Computed values

crystal, system, theory, remark, result
the aqueous cleavage of the Si-C bond of SiF3-CH2SiH3 (a cluster model of SiC or SiCO) by water (helped by ethylenediamine), "3 further explicit waters, etchant at 1 mol/L, an alternative to the lowest path found, associative path", PBE0-D3(BJ)/SMD//B3LYP-D4, this method missed its lab check, Gibbs energy barrier at 25 °C (largest rise from the reactants or any minimum reached first) 133.1 kJ/mol
monoclinic hafnium dioxide, "Sr substitutional on Hf complexed with an O monovacancy, 3-fold Hf-coordinated O site, mean distance 2.08 Å, total magnetic moment 0 μB for q = +2 and 1 μB for q = +1, metastable configuration for q = +2", r2SCAN, may be a broken-symmetry spin state; one charge is never the lowest (negative U); one charge would lose its carrier to a band; such energies were too low in their lab check, vertical emission energy if radiative (electron capture at charge +2) 4.37 eV